DFT results

monoclinic ZrO2 [P21/c], Ca on Zr's site, charge -1, spin 1/2, about C1 symmetry, nucleus: Zr with 7 O at 2.05 to 2.26 Å, 4.77 Å from the atom with the most spin / r²SCAN on HSE06 geometries (remark: this charge is never the stable one) / ⁹¹Zr quadrupole coupling constant CQ -26.0 MHz / N↑ − N↓ in the atom's Voronoi cell 0.001 electrons
HfZrO4 [Pc], La on Zr's site next to W on Hf's site, polar orthorhombic phase, Hf and Zr in alternate (001) planes, charge 0, spin 1/2, about C1 symmetry, nucleus: Zr with 7 O at 2.03 to 2.26 Å, 3.48 Å from the atom with the most spin / DD-PBE0 on HSE06 geometries (remark: not checked against measurements) / ⁹¹Zr quadrupole coupling constant CQ 15.9 MHz